DFT results

Formula & Symmetry & Case & Theory & Result \\
\hline
CrAu12Ag3 & P4/mmm & - & BEEF-vdW & density of states within about 0.4 eV of the Fermi energy 0.340 states/eV per atom; spin polarization near the Fermi level 4.83 %; highest spin moment of any atom 3.719 μ_B \\
ScTiNi2 & P4/mmm & Pt_Ni, 6.25% Pt & HSE06 hybrid DFT & density of states within about 0.4 eV of the Fermi energy 0.561 states/eV per atom \\
Co12Al11CdSi6 & P31m & - & BLYP & density of states within about 0.4 eV of the Fermi energy 0.600 states/eV per atom \\
Ti6Al7 & R-3m & Zn_Al (6-fold site), 1 in 28 & HSE06 hybrid DFT & density of states within about 0.4 eV of the Fermi energy 0.399 states/eV per atom \\